Crystal; Symmetry; System; Theory; Remark; Result
the reaction Mo((CH3)3CN)Cl2* → Mo((CH3)3CN)Cl* + Cl* on Mo(110); -; -; RPBE//rev-vdW-DF2; "this method puts whole depositions too far uphill; a bond is so stretched that an adsorbate may be little more than its pieces"; surface reaction energy ΔE, each adsorbate in its own cell -0.78 eV
bulk diffusion of Ga in Cu; -; -; DFT (PBEsol); the same calculation in r2SCAN missed its lab check; "energy of Ga in the substitutional position above its ground-state configuration there 0.00 eV; energy of substitutional Ga paired with an Cu-site vacancy, relative to the lowest-energy Ga state there 1.13 eV"
amorphous SiO2 with 4.1 OH groups/nm²; -; "Cl atom (in ClSb; bonded to Sb) of the adsorbed product of the step O-H* + O-SbCl2* → (O)2SbCl* + HCl (earlier: SbCl3 binds at O-H and loses Cl as HCl), coverage 0.69 × 10¹⁴ cm⁻²"; PBEsol ΔSCF on r²SCAN+rVV10 geometries; "its lab check passed, but had no case like this; one small patch, and a learned potential made the glass; the surface is metastable, as it has a lower form; the product may have lower forms; less sure, as electrons probably drifted into a level that the hole pulls down"; Cl 2p3/2 core ionization energy (relative to the vacuum level of the surface with no adsorbate, calibrated using one experimental peak) 204.98 eV
W2C; P-31m, no. 162; nitrogen at an interstitial site, another low-energy configuration, substitutional N on the C sublattice with the ejected C left off-lattice, N with 6 W and 1 C neighbors and 0.23 Å from the closest C site of the perfect crystal; r²SCAN+rVV10 on rescaled r²SCAN geometries; "not checked against measurements; the lowest interstitial has a host atom off its site, which may take a high barrier to reach"; site energy relative to the r2SCAN minimum, N surrounded by 6 W with displaced host C, ZPE-uncorrected 0.10 eV